First-principles data

## hydroxylated α-cristobalite SiO2(101) (4.9 OH/nm², single silanols), etch step (*O)3GeF + H2O(g) → (*O)2GeF(OH) + *OH (H2O breaking the Ge-O back bond; Ge in place of the reacting Si atom), simulation cell of 1.63 nm²
transition-state theory on RPBE//r²SCAN+rVV10 results
remark: r2SCAN+rVV10 missed its lab check on barriers; a higher saddle may lie on the way
log10 of the rate of crossing the barrier in s⁻¹ (from the gas at 1 Torr, per free site, 25 °C): -17.0
log10 of the rate of crossing the barrier in s⁻¹ (from the gas at 1 Torr, per free site, 250 °C): -9.0
log10 of the rate of crossing the barrier in s⁻¹ (from the gas at 1 Torr, per free site, 600 °C): -4.6
log10 of the rate constant of crossing the barrier in s⁻¹ (from the adsorbed state, 25 °C): -11.4
log10 of the rate constant of crossing the barrier in s⁻¹ (from the adsorbed state, 250 °C): -1.4
log10 of the rate constant of crossing the barrier in s⁻¹ (from the adsorbed state, 600 °C): 3.8

## strained Si(001)-2x1:H (+1.5% in-plane, negative for compression), reaction Ge2H6(g) + H* → GeH3* + GeH4(g) (exchange with a surface group; the molecule's Ge atom gives one of its own H atoms to the leaving group, and takes the surface's) at a surface Si atom, A = 2.44 nm² per surface cell
transition-state theory on HSE06-D3(BJ)//r²SCAN+rVV10 results
remark: not checked against measurements
log10 of the rate of crossing the barrier in s⁻¹ (from the gas at 1 Torr, per free site, 400 °C): -5.7
log10 of the rate of crossing the barrier in s⁻¹ (from the gas at 1 Torr, per free site, 600 °C): -3.6
log10 of the rate of crossing the barrier in s⁻¹ (from the gas at 1 Torr, per free site, 800 °C): -2.2
log10 of the rate of crossing the barrier in s⁻¹ (from the gas at 1 Torr, per free site, 1000 °C): -1.2
log10 of the rate constant of crossing the barrier in s⁻¹ (from the adsorbed state, 400 °C): 1.4
log10 of the rate constant of crossing the barrier in s⁻¹ (from the adsorbed state, 600 °C): 4.3

## Si(001)-(2×1):H, reaction Si2H6(g) + H* → Si2H5* + H2(g) (exchange with a surface group; the molecule's Si atom gives one of its own H atoms to the leaving group, and takes the surface's) at a surface Ge atom next to Si, A = 2.36 nm² per surface cell
transition-state theory on HSE06-D3(BJ)//r²SCAN+rVV10 results
remark: not checked against measurements
log10 of the rate of crossing the barrier in s⁻¹ (from the gas at 1 Torr, per free site, 400 °C): -9.4
log10 of the rate of crossing the barrier in s⁻¹ (from the gas at 1 Torr, per free site, 600 °C): -6.4
log10 of the rate of crossing the barrier in s⁻¹ (from the gas at 1 Torr, per free site, 800 °C): -4.4
log10 of the rate of crossing the barrier in s⁻¹ (from the gas at 1 Torr, per free site, 1000 °C): -3.0
log10 of the rate constant of crossing the barrier in s⁻¹ (from the adsorbed state, 400 °C): -2.4
log10 of the rate constant of crossing the barrier in s⁻¹ (from the adsorbed state, 600 °C): 1.4